Simulation summary

reaction Ir(EtCp)(chd)* → Ir(cyclo[CH2CHCHCHCHCH])(EtCp)* + H* on Ir(111) precovered with 3.7 NH per nm², 1.61 nm² cell, chd: 1,3-cyclohexadiene; harmonic transition-state theory on RPBE//rev-vdW-DF2 (remark: the layer has a lower arrangement that the search missed; the search may have missed a lower arrangement of the layer; may be too fast, as any rise to the separated fragments isn't counted; the reactant is unbound in this method, so this means little); log10 of the forward rate coefficient in s⁻¹ at 200 °C 0.5; log10 of the forward rate coefficient in s⁻¹ at 300 °C 2.7; log10 of the forward rate coefficient in s⁻¹ at 400 °C 4.3
Ag(111) (clean surface), ordered monolayer of the amine C10H6F17N (R-NH2 → RNH2*, R = 1H,1H,2H,2H-perfluorodecyl), surface density 2.78 molecules per nm², 1 in each cell; rev-vdW-DF2 (remark: this kind of calculation missed its lab check); height of the monolayer's topmost atom above that of the uncoated surface, excluding hydrogen atoms 11.5 angstrom
zirconium silicate [I41/amd], vacant O site, net spin moment: 1 μB for charge +1, 0 μB for charge 0; DD-r²SCAN (remark: one charge is never the lowest (negative U)); ΔQ (+1/0) 2.56 amu^½ Å; max. atomic displacement, +1/0 0.25 angstrom
monoclinic gallium oxide, Ca replacing Ga, charge +1, spin 1, on the Ga site with 6 O at a mean 2.00 Å, about C1 symmetry, nucleus: O with 2 Ga at 1.88 Å and 1 Ca at 2.24 Å, 3.45 Å from the atom with the most spin; DFT-HSE06; spin-up minus spin-down p occupation in the atom's PAW sphere 0.479 electrons
α-cristobalite SiO2(101) bearing 4.9 single silanols per nm² plus 4.9 added HCl per nm², one impact of a neutral 25 eV Ar atom, incident along the normal, aimed at a point 0.1 Å from the highest Si atom, on a line that passes 1.42 Å from Cl 2.3 Å above the top and 0.07 Å from H 0.8 Å above the top, slab at 0 K, at the moment of the greatest force on the projectile; r²SCAN+rVV10 on r²SCAN geometries (remark: not checked against measurements; one trajectory, not a mean); E_pot relative to the resting slab plus the isolated projectile 5.67 eV
short-circuited RhAl/PbZr0.5Ti0.5O3/RhAl (001) heterostructure with Rh-terminated RhAl and with PbZr0.5Ti0.5O3 in the tetragonal P4mm phase, 17 cation planes thick, ending in (Zr,Ti)O2, ordered alloy, CsCl-type RhAl strained to fit the film, abrupt single-domain model; r²SCAN+rVV10 (remark: not checked against measurements; the electrode is strained by up to 5.2%); relative change in out-of-plane lattice spacing from bulk to film center at the same in-plane lattice -0.8 %
amorphous In-Ga-Zn oxide (In:Ga:Zn = 10:1:1), In atom (bonded to 6 O; 3.85 Å from the defect) (the higher in shift of 2 such) at an O vacancy (charge +2; the missing O was bonded to 2 In and 1 Zn; nearest metals Zn at 1.7 Å, In at 2.5 Å, In at 2.6 Å, In at 3.4 Å and In at 3.5 Å); DFT-r2SCAN (remark: not checked against measurements; a learned potential made the glass; without the cell's charged background, about 0.2 eV higher per unit of positive charge; with the core hole its sign may differ); initial-state In 1s binding energy relative to the average for indium in the defect-free film 0.23 eV; In 1s BE shift (initial state only, same atom, defective minus pristine) 0.03 eV
baddeleyite-type hafnium oxide, W replacing Hf paired with Mg replacing Hf, charge -1, spin 1/2, about C1 symmetry, nucleus: O with 1 W at 1.93 Å and 2 Hf at 2.13 to 2.17 Å, 1.93 Å from the atom with the most spin; DFT-HSE06; ¹⁷O Fermi contact term 3.21 MHz; A_dip(¹⁷O) (A∥ = A_iso + 2A_dip) -5.47 MHz; electric quadrupole interaction constant eQV_zz/h of O-17 -2.63 MHz; asymmetry of the EFG tensor 0.69; spin-up minus spin-down electron count in the atom's Voronoi cell 0.032 electrons; spin-up minus spin-down p occupation in the atom's PAW sphere 0.004 electrons
gas-phase protolysis NbH3Cp2 + HI → NbH2Cp2I + H2; transition-state theory with Eckart tunneling on PW6B95-D3(BJ)//ωB97X-D3(BJ) (remark: the same calculation in ωB97M-V missed its lab check on rates); log10 rate constant (cm3 molecule-1 s-1, 100 °C, high-P limit) -16.8; log10 rate constant (cm3 molecule-1 s-1, 200 °C, high-P limit) -15.9; log10 rate constant (cm3 molecule-1 s-1, 300 °C, high-P limit) -15.2; log10 rate constant (cm3 molecule-1 s-1, 400 °C, high-P limit) -14.7
bare Cu(110), ordered monolayer of the carboxylic acid C9H18O2 (R-COOH → RCOO* + ½ H2, R = octyl), 3.72 molecules per nm², 1 per cell; r²SCAN+rVV10 on rev-vdW-DF2 geometries (remark: this kind of calculation missed its lab check; such changes were mostly too negative; a thicker slab binds a little more weakly); work-function modification Δϕ due to the coating -0.27 eV
pristine β-Si3N4(0001), C atom (bonded to 3 H and C; C-C 1.52 Å) of intact adsorbed GaEt3, adsorbate coverage of 0.67 per nm²; PBEsol ΔSCF on r²SCAN+rVV10 geometries (remark: not checked against measurements; the surface is metastable, as it has a lower form; partly dissociated, with a bond stretched by over 18%; at best metastable, as a reacted form is lower); C 1s binding energy shift relative to C bonded to 3 H and C in gas-phase GaEt3 0.45 eV
H3PO4-aided aqueous reaction of water with the SiGe model cluster Si(OH)3-GeH3 that breaks the Si–Ge bond, explicit solvation by 3 further H2O, 1 mol dm⁻³ etchant, by an associative mechanism; ωB97M-V/SMD//B3LYP-D4 (remark: this method missed its lab check); reactant complex (RC) electronic energy relative to infinitely separated reactants -45.4 kJ/mol; electronic energy of TS1 (Si–O bond formation) relative to the isolated reactants -8.9 kJ/mol; electronic energy of the first intermediate (adduct) relative to the separated reactants -9.8 kJ/mol; electronic energy of TS2 (Si-Ge bond cleavage and H transfer) relative to the separated reactants 26.7 kJ/mol; electronic energy of the second intermediate (bond cleaved, new group on the central atom) relative to the separated reactants 5.0 kJ/mol; electronic energy change from the separate reactants to transition state 3 (2 hydrogen transfers) 18.2 kJ/mol
InP [F-43m], (111) surface, 20.5 Å slab, with a stepped cut in a cell of 8.35 × 8.35 Å at 60°; DFT-r2SCAN (remark: may depend on the slab's thickness; on a k-mesh that may miss the band edges); calculated slab E_g (incl. surface states) 0.24 eV
ligand-exchange pathway from RuCl4 + AlI3 to RuCl3I + AlClI2 in the gas phase; PW6B95-D3(BJ)//ωB97X-D3(BJ) (remark: not checked against measurements; a ground state's spin is unsure); enthalpy of reaction at 298 K -50.1 kJ/mol
clean (100) surface of germanium with p(2×2) ordering of buckled dimers, C atom (bonded to 2 H, C and Al; one of 3 alike) of intact adsorbed AlEt3, adsorbate coverage of 0.78 per nm²; r²SCAN+rVV10 (remark: at best metastable, as a reacted form is lower); internuclear distance of the carbon-hydrogen bond 1.10 angstrom; r(C-C) 1.53 angstrom; internuclear distance of the carbon-aluminum bond 2.00 angstrom; height h above the top non-H atom of the adsorbate-free slab 2.5 angstrom
In-Ga-Zn oxide (amorphous, 1:2:1 metal atomic ratio), Zn atom (neighbours O at 1.90, 1.93 and 2.01 Å; nearest metal Ga at 3.18 Å; 2.15 Å from the defect) at an O vacancy holding one H (charge 0; as H on metal; the missing O was bonded to 1 In, 1 Ga and 1 Zn; nearest metals Ga at 1.8 Å, Zn at 2.2 Å, In at 2.5 Å, Zn at 3.2 Å and Ga at 3.2 Å); DFT-r2SCAN (remark: a learned potential made the glass; this form is never the stable one in HSE06); spin-up minus spin-down s-electron count in the atomic PAW sphere 0.009 electrons; on-site p spin magnetisation within the PAW radius 0.014 electrons; spin-up minus spin-down d occupation in the atom's PAW sphere 0.008 electrons
Ta2C [P-3m1], N trapped at a vacancy of C, N next to 6 Ta; DFT-r2SCAN; q_Bader(N) -1.79 e; QTAIM atomic basin volume of N 10.2 Å³
pristine hexagonal La2O3(0001), surface O atom (bonded to 4 La; 0.8 Å below the adsorbate-free surface's top heavy atom) beside intact adsorbed acetic acid, adsorbate coverage of 0.83 per nm²; r²SCAN+rVV10 (remark: at best metastable, as a reacted form is lower); min. O-La bond distance 2.30 angstrom; longest O–La bond length 2.72 angstrom
diamond (carbon), Ag substitutional, charge -2, spin 1/2, about Cs symmetry, nucleus: C with 4 C at 1.52 to 1.55 Å, 2.32 Å from the atom with the most spin, mean of 2 alike; DFT-HSE06; isotropic HFCC for ¹³C 33.7 MHz; ¹³C anisotropic hyperfine parameter b (A∥ = a + 2b) 3.24 MHz; spin-up minus spin-down electron count in the atom's Voronoi cell 0.028 electrons; site-projected net spin of s character (PAW sphere) 0.005 electrons; spin-up minus spin-down p occupation in the atom's PAW sphere 0.016 electrons
S at the Σ3 (112)[1-10] twin (coherent, symmetric tilt) in bcc W, on W sites, solute coverage 1.36 atoms/nm²; LAK + Landauer transport (remark: the same calculation in r2SCAN missed its lab check on pure metals' clean boundaries; the functionals differ widely on the added resistance; may not be converged); ΔRA relative to the clean boundary 0.22 fΩ m²; area-specific resistance 1.32 fΩ m²; average reflection probability R 49.2 %; area-normalized Landauer conductance 0.3717 ×10¹⁵ S/m²
GaSb (space group F-43m) doped with 5.5×10²⁰ cm⁻³ S occupying 3.12% of the Sb sublattice, periodic doping with neutral atoms, cell held at the pristine r2SCAN+rVV10 size and shape; DFT-r2SCAN (remark: rough, as the carriers share unlike valleys); mean normal strain (ε_xx + ε_yy + ε_zz)/3 on freeing the cell -0.136 %; solute lattice expansion coefficient (linear strain per solute number density) -2.47 Å³
dinickel silicide [Pnma], Al replacing Si, Δμ_i ≤ 0 and vacancy E_f ≥ 0 as the only bounds on the rich limits, no limits from other compounds; DFT-r2SCAN (remark: not checked against measurements); Al impurity formation energy in the Ni-rich limit, referenced to bulk Al -1.63 eV; Al impurity formation energy in the Si-rich limit, referenced to bulk Al -0.05 eV
CH3CCHC(CH2)O* on Al-terminated Ni2Al3(10-11); rev-vdW-DF2; closest C(ads)–Al(surf) contact 2.15 angstrom; closest O(ads)–Al(surf) contact 1.97 angstrom; maximum C–C bond distance in the adsorbate 1.55 angstrom; carbon–oxygen bond length in the adsorbate 1.35 angstrom
single Fe atom adsorbed on Zr(0001); DFT-PBEsol (remark: the same calculation in r2SCAN+rVV10 missed its lab check on metal adatoms; the adatom is metastable, as it's lower once it enters or rearranges the surface; functionals disagree on its spin); ΔE_ads from the free atom (negative = exothermic) -4.913 eV
gas-phase TS for protolytic formation of W(CH3O)3F3 from W(CH3O)2F4 and CH3OH with release of HF, reaction path with spin multiplicity 1; ωB97X-D3(BJ); unsigned imaginary frequency ν_i 273 1/cm; total Hirshfeld charge of the reactant 1 fragment -0.04 e
TiO2:Lu,H (rutile, 1 Lu_Ti + 1 H_i in 16 f.u.), configuration: lowest energy found, geometry: stress-free, space group: P1, axes: ideal rutile with a ≤ b, single domain, 0 K, fixed strain; r²SCAN+rVV10 with PBEsol's Born charges and ε∞ (remark: this method missed its lab check; the rutile cell can't hold a distortion that may lower it; the cell is polar, so this may be a frozen ferroelectric's response; undoped rutile TiO2 comes out much too soft); differential permittivity along c averaged over fields from −1 to +1 MV/cm 256; field-induced polarization at 1 MV/cm along c (stiffer field polarity) 17.45 μC cm⁻²; dielectric energy density at 1 MV/cm along the stiffer of the ±c directions 7.75 J/cm³; induced polarization P_ind at E = 1 MV/cm (along c, softer polarity) 27.74 μC cm⁻²; volumetric energy density stored on charging to 1 MV/cm along c with the softer bias polarity 10.93 J/cm³
aluminum nitride [P63mc], ordered alloy with Bi substituting for 1 of 8 N atoms, WZ structure, P3m1 Al8N7Bi cell, charge state q = 0, (10-10)[-12-10] shear loading, other σ_ij = 0; DFT-r2SCAN; d(Al–N) of the most stretched bond at shear strain γ = 14% 2.149 angstrom; d(Al–N) of the most stretched bond at shear strain γ = 15.5% 2.194 angstrom; d(Al–N) of the most stretched bond at shear strain γ = 17.5% 2.263 angstrom
SiH(SiH3)(OH)-SiH3 + HF2⁻ + NH4⁺ (aqueous Si–Si cleavage, Si cluster model), microsolvated by 3 additional H2O, c(preassociated etchant) = 1 mol/L, competing associative path, not the lowest path found; LC-ωPBE-D3(BJ)/SMD//B3LYP-D4 (remark: this method missed its lab check); Δ‡G at 25 °C (greatest increase from the reactants or any preceding local minimum) 97.2 kJ/mol
the reaction H2O2* → 2 OH* on Rh(111) precovered with 11.9 O per nm², 1.01 nm² cell; harmonic transition-state theory on optB88-vdW//rev-vdW-DF2 (remark: the same calculation in rev-vdW-DF2 missed its lab check on clean surfaces' barriers); log10 of the forward rate coefficient in s⁻¹ at 200 °C 9.4; log10 of the forward rate coefficient in s⁻¹ at 300 °C 10.1; log10 of the forward rate coefficient in s⁻¹ at 400 °C 10.5; log10 of the backward rate constant in site⁻¹ s⁻¹ at 300 °C and unit coverages 1.2
amorphous In-Ga mixed oxide with a molar In-to-Ga ratio of 3:1, O atom (bonded to 3 In and 1 Ga; 3.46 Å from the defect) at an O vacancy holding two H (charge +2; as one H on metal and a hydroxyl; the missing O was bonded to 3 In and 1 Ga; nearest metals Ga at 2.0 Å, In at 2.1 Å, In at 2.2 Å, In at 2.4 Å and In at 3.6 Å); LAK on r²SCAN geometries (remark: such values missed their lab check; a learned potential made the glass); ¹⁷O quadrupole coupling constant (C_Q) 2.57 MHz
niobium phosphide [I41md], self-supporting film (orientation (112), thickness 1.09 nm), asymmetric slab of 10 atomic layers, ordered O adlayer of 3.4 atoms/nm² on the Nb-terminated top surface, T = 300 K, transport along [11-1]; PBEsol + non-self-consistent spin-orbit coupling on rescaled r²SCAN geometries (remark: not checked against measurements; for the clean film: functionals differ widely on its moments); ballistic conductance normalized to the clean-film value in the same crystallographic direction 0.981
α-Al2O3 (0001) (hydroxylated, bridging OH: 15.3 nm⁻²), Hf atom (in a molecule with no bond to the surface; bonded to 4 N) of intact adsorbed Hf(NEt2)4, adsorbate coverage of 0.73 per nm²; r²SCAN+rVV10; min. Hf-N bond distance 2.03 angstrom; longest Hf–N bond length 2.07 angstrom; height h above the top non-H atom of the adsorbate-free slab 4.3 angstrom